With optB88-vdW//rev-vdW-DF2, we obtain for CO2(ads) → CO(ads) + O(ads) on the Ir(100) surface (remark: not checked against measurements) a surface reaction energy ΔE, each adsorbate in its own cell of -0.95 eV.
Calculations on the reaction ZrCp2Cl* → ZrCp2* + Cl* on Al-terminated D023-ZrAl3(110) with rev-vdW-DF2 (remark: this method puts whole depositions too far uphill) yield a surface reaction energy ΔE, each adsorbate in its own cell of 0.09 eV.
With RPBE//rev-vdW-DF2, we obtain for the reaction cyclo[C(O)CHCH2CHCHCHCHCH]* + O* → cyclo[C(O)CCH2CHCHCHCHCH]* + OH* on Rh(100) (remark: not checked against measurements) a surface reaction energy ΔE, each adsorbate in its own cell of 0.43 eV.
With optB88-vdW//rev-vdW-DF2, we obtain for the reaction N2O* → N2* + O* on Ru(0001) precovered with 3.1 Me-amd per nm² (1.59 nm² cell, Me-amd: N,N'-dimethylacetamidinate) (remark: not checked against measurements) a surface reaction energy ΔE, each adsorbate in its own cell of -2.97 eV.
With HSE06-D3(BJ)//r2SCAN+rVV10 with a ωB97M-V cluster correction, we obtain for the reaction I* + H* → HI(g) (recombinative desorption) at neighbouring atoms of two dimers in one row (Ge-I and Ge-H) on Ge(001)-(2×1):H surface, apart from the reacting sites (lateral cell area of 2.56 nm²) (remark: not checked against measurements) an E_rxn to fully separated products of 2.81 eV.